Simulation summary

Formula, System, Method, Remark, Result
conversion of [Ge(OH)4] to [Ge(C7H5O3)(OH)3(H2O)] by uptake of one C7H6O3 molecule in water, "ligand, in any protonation state: salicylate", r²SCAN-D4/SMD//B3LYP-D4 with 12 explicit outer waters, "not checked against measurements, and ωB97M-V/SMD's mean absolute error on binding constants is 2.5 log units", log K at 25 °C -2.2
complex formation in water (C2H6O2 + [WO4]²⁻ → [WO3(C2H4O2)(H2O)]²⁻), "ligand, in any protonation state: ethylene glycol", PBE0-D3(BJ)/SMD//B3LYP-D4 with 12 explicit outer waters, "not checked against measurements, and ωB97M-V/SMD's mean absolute error on binding constants is 2.5 log units", log K at 25 °C -3.9
the aqueous equilibrium [Pt(OH)4(H2O)2] + C3H4N2 ⇌ [Pt(C3H4N2)(OH)4(H2O)] + H2O, "ligand, in any protonation state: imidazole", ωB97M-V/C-PCM//B3LYP-D4 with no outer waters, "not checked against measurements, and ωB97M-V/SMD's mean absolute error on binding constants is 9.3 log units", log K at 25 °C 12.4
equilibrium [Sb(OH)4]⁻ + C6H8O7 ⇌ [Sb(C6H4O7)(H2O)2]⁻ + 2 H2O in aqueous solution, "ligand, in any protonation state: citrate", r²SCAN-D4/SMD//B3LYP-D4 with no outer waters, "not checked against measurements, and ωB97M-V/SMD's mean absolute error on binding constants is 9.3 log units", log K at 25 °C 14.2
the aqueous equilibrium [ReO3(OH)(H2O)] + C6H6O2 ⇌ [ReO3(C6H5O2)(H2O)] + H2O, "ligand, in any protonation state: catecholate", PBE0-D3(BJ)/SMD//B3LYP-D4 with 12 explicit outer waters, "not checked against measurements, and ωB97M-V/SMD's mean absolute error on binding constants is 2.5 log units; a species may have a lower form; a species often fell apart among outer waters", log K at 25 °C 1.4
substitution step from [Sb(OH)3] + H4SiO4 to [Sb(H3SiO4)(OH)2] + H2O in water, "ligand, in any protonation state: silicate", ωB97M-V/SMD//B3LYP-D4 with 12 explicit outer waters plus a DLPNO-CCSD(T) correction found without them, "not checked against measurements, and ωB97M-V/SMD's mean absolute error on binding constants is 2.5 log units", log K at 25 °C 1.4
the aqueous equilibrium [Sn(C2O4)(OH)2(H2O)2] + C2H2O4 ⇌ [Sn(C2O4)2(H2O)2] + 2 H2O, "ligand, in any protonation state: oxalate", PBE0-D3(BJ)/SMD//B3LYP-D4 with no outer waters, "not checked against measurements, and ωB97M-V/SMD's mean absolute error on binding constants is 9.3 log units", log K at 25 °C 2.3
substitution step from [NbO(C2O4)(OH)(H2O)2] + C2H2O4 to [NbO(C2HO4)(C2O4)(H2O)2] + H2O in water, "ligand, in any protonation state: oxalate", ωB97M-V/C-PCM//B3LYP-D4 with no outer waters, "not checked against measurements, and ωB97M-V/SMD's mean absolute error on binding constants is 9.3 log units", log K at 25 °C -0.1
substitution step from [As(C2H4NO2)(OH)2] + C2H5NO2 to [As(C2H4NO2)2(OH)] + H2O in water, "ligand, in any protonation state: glycinate", ωB97M-V/SMD//B3LYP-D4 with 12 explicit outer waters, "not checked against measurements, and ωB97M-V/SMD's mean absolute error on binding constants is 2.5 log units; a species may have a lower form", log K at 25 °C -6.7; ΔG° of reaction at 25 °C 38.1 kJ/mol
substitution step from [Mo(OH)4(H2O)2] + H3PO4 to [MoO(HPO4)(H2O)4] + H2O in water, "ligand, in any protonation state: phosphate", PBE0-D3(BJ)/SMD//B3LYP-D4 with no outer waters, "not checked against measurements, and ωB97M-V/SMD's mean absolute error on binding constants is 9.3 log units", log K at 25 °C 6.3
reaction [SiO(OH)3]⁻(aq) + C9H7NO(aq) ⇌ [Si(C9H6NO)(OH)4]⁻(aq), "ligand, in any protonation state: 8-hydroxyquinolinate", LC-ωPBE-D3(BJ)/SMD//B3LYP-D4 with no outer waters, "not checked against measurements, and ωB97M-V/SMD's mean absolute error on binding constants is 9.3 log units", log K at 25 °C -4.4
equilibrium [Sb(OH)6]⁻ + C2H2O4 ⇌ [Sb(C2O4)(OH)4]⁻ + 2 H2O in aqueous solution, "ligand, in any protonation state: oxalate", ωB97M-V/SMD//B3LYP-D4 with no outer waters, "not checked against measurements, and ωB97M-V/SMD's mean absolute error on binding constants is 9.3 log units", log K at 25 °C 11.6; ΔG° of reaction at 25 °C -65.9 kJ/mol